{"compound": "double perovskite Ba2InNbO6", "system": "missing O atom, at the chemical potential limit most favorable to the defect", "method": "r2SCAN with HSE06 band edges", "remark": "further charges may be stable", "defect formation energy at mid-gap [eV]": 0.47}